Calculated properties

## Sc6ZnBi2 in P-62m, (10-10) surface, 13.5 Å film
HSE06 results
DOS within ~0.2 eV of EF: 0.946 states/eV per atom

## Nb2Si in I4/mcm, (101) surface, 7.8 Å film
LDA results
DOS within ~0.2 eV of EF: 0.921 states/eV per atom

## TaMoS₃Te in P2/m, no. 10, 2D slab, 2L
rVV10 results
DOS within ~0.2 eV of EF: 0.569 states/eV per atom

## La₂IrAg(11-20) surface in R-3m, no. 166, 12.6 Å thick film
r2SCAN results
DOS within ~0.2 eV of EF: 0.568 states/eV per atom

## YZn₂Ga₂(100) surface in I4/mmm, no. 139, 12.1 Å thick film
r2SCAN+D3(BJ)-ATM results
DOS within ~0.2 eV of EF: 0.343 states/eV per atom

## CuAu₅Sn₄(110) surface in I4, no. 79, 5.9 Å thick film
BLYP results
remark: doubtful
DOS within ~0.2 eV of EF: 0.369 states/eV per atom

## CoAl₃(0001) surface in P6₃/mmc, no. 194, 15.0 Å thick film
BEEF-vdW results
DOS within ~0.2 eV of EF: 0.525 states/eV per atom

## Pd₈ZnIn₂, (110)-oriented film, slab thickness of about 12 Å, surface indexed in the ordered cell
HSE06 results
DOS within ~0.2 eV of EF: 0.276 states/eV per atom

## ScHfNi, (001) film, about 8 Å thick (on the ordered crystal's own axes), with Lu for the outermost Sc
TASK results
remark: doubtful: the average over energy may be far from the value at the Fermi level itself, and can even change the other way
DOS within ~0.2 eV of EF: 0.926 states/eV per atom

## Au₃Sb₂(010) surface in Pbam, no. 55, 8.4 Å thick film
PBEsol results
DOS within ~0.2 eV of EF: 0.460 states/eV per atom

## Au₃AgZn₄(11-20) surface in R-3m, no. 166, 6.6 Å thick film
HSE06 results
DOS within ~0.2 eV of EF: 0.239 states/eV per atom

## Ru₃GaAl₂ in Cmmm, no. 65
LDA results
DOS within ~0.2 eV of EF: 0.810 states/eV per atom